Computed values

CsCrF3 [P4/mmm]
functional: r²SCAN+U
cell volume per atom: 16.1 Å3/atom

monoclinic CuGeTeO6 [C2]
functional: r²SCAN
cell volume per atom: 10.8 Å3/atom

cubic TiIrP [F-43m]
functional: r²SCAN
cell volume per atom: 16.0 Å3/atom

monoclinic CsBC2O6 [Cc]
functional: PBE
cell volume per atom: 14.3 Å3/atom

orthorhombic ordered Cs0.5Na0.5O [Pmmn]
functional: r²SCAN
cell volume per atom: 18.0 Å3/atom

KTcCuH9 [Amm2]
functional: PBE
cell volume per atom: 11.4 Å3/atom

orthorhombic Ta4WC3 [Cmcm], non-spin-polarized
functional: r²SCAN
cell volume per atom: 12.8 Å3/atom

cubic Rh2HfSn [Fm-3m]
functional: PBE
cell volume per atom: 17.2 Å3/atom